Computed values

transition-state theory on ωB97M(2)//PBE0-D3(BJ) with Lindemann falloff gives the gas-phase reaction BH2N(C(CH3)(NCH(CH3)2))(CH(CH3)2) → CH3CH(CH3)NC(CH3)NC(CH3)CH3 + BH3 (remark: the same calculation in ωB97M-V missed its lab check on main-group rates; the saddle lies below the separated products) a log k upper limit (base 10, k in s⁻¹) at 300 °C and 100 Pa N2 of -3.0.